Simulation summary

compound, space group, system, method, remark, result
Al2TiO5 (dialuminium titanium pentaoxide), Pnnm, P = 20 GPa, DFT-HSE06, -, computed electronic band gap 5.72 eV
BaAl2ZrO6, P4/mmm, -, AM05, -, computed electronic band gap 1.72 eV
La3MnSb5, P63/mcm, on the lattice of La3TiSb5, DFT-PBEsol, -, mean nearest-neighbour distance 2.981 angstrom; average Mn-site bond length (8 nearest neighbors) 2.865 angstrom
Ti2Co, I4/mcm, -, SCAN, -, density of states within about 0.2 eV of the Fermi energy 1.161 states/eV per atom
RuFe2ZnC, P4/mmm, +2.4% uniaxial deformation along [001], mBEEF, -, density of states within about 0.2 eV of the Fermi energy 0.597 states/eV per atom; spin polarisation in the vicinity of the Fermi level -57.34 %; largest atomic spin magnetic moment 2.324 μ_B; ΔE vs. the undeformed cell 7.734 meV atom⁻¹; stress along the uniaxial loading direction (positive for tension) 8.944 GPa
Ti2Ir4Ni2B, I4/mmm, -, DFT-r2SCAN, -, minimum optical phonon frequency ω_min at the Γ point (imaginary modes negative) 74.56 1/cm
AuScO2, R-3m, -, DFT-HSE06, -, single-crystal elastic constant C13 107.9 GPa; single-crystal elastic constant C33 383.1 GPa; single-crystal elastic constant C44 21.53 GPa; Hill-averaged Poisson ratio 0.353; longitudinal acoustic velocity (polycrystalline average) 5.080 km s⁻¹; transverse sound velocity v_t of the polycrystalline aggregate 2.422 km s⁻¹
SrFe2Ga5, Immm, -, HSE12s, doubtful, volume per atom 19.5 Å^3/atom